orthorhombic copper germanium selenide, N-for-Se substitution (NSe) (next to 2 Cu and 2 Ge), 1 of 15 replaced by r2SCAN+rVV10 → substitutional energy 1.25 eV
AgCu2AlS4 (space group I-42m), Cd substituting for Al, 1 in 4 by SOGGA11 → substitutional energy 2.63 eV
Ge2Bi2Te5 (space group #160), Sb-for-Ge substitution (SbGe) (site 2 of 2), 1 of 8 replaced by HSE06 (remark: doubtful: it includes the strain energy of another functional's geometry) → substitutional energy 0.50 eV
BaSrPdAl (space group R3m), Zn substituting for Al, 1 in 7 by GGA-PBEsol → substitutional energy 0.07 eV
FeSi (space group Pm-3m), Ga substituting for Si, 1 in 16 by r²SCAN → substitutional energy 0.50 eV
Fe5B2Si (space group #140), Ni-for-Fe substitution (NiFe) (3-fold site), 1 of 20 replaced by GGA-PBEsol (remark: doubtful: it relaxed to a cell whose proportions differ from the given one's by over 8%) → substitutional energy 0.16 eV
Pb5Sn2Se2Te5 (space group #8), Bi-for-Pb substitution (BiPb) (site 2 of 5), 1 of 15 replaced by optB88-vdW (remark: doubtful: it includes the strain energy of another functional's geometry) → substitutional energy 1.10 eV
ZnSb2Te (space group R3m), I substituting for Te, 1 in 7 by rVV10 → substitutional energy -0.19 eV
intermetallic ZrIrNiAl (space group #216), Cd-for-Al substitution (CdAl), 1 of 8 replaced by GGA-PBEsol → substitutional energy 1.33 eV
fluorite-type PtAl2 (space group Fm-3m), Ir substituting for Pt, 1 in 8 by r²SCAN → substitutional energy 0.59 eV
Hf4SbAs2P (space group P-6m2), Bi substituting for Sb, 1 in 4 by HSE06 → substitutional energy 0.80 eV
Ti4C3O (space group #65), Ge-for-C substitution (GeC) (site 2 of 2), 1 of 12 replaced by LDA (remark: doubtful: it includes the strain energy of another functional's geometry) → substitutional energy 3.74 eV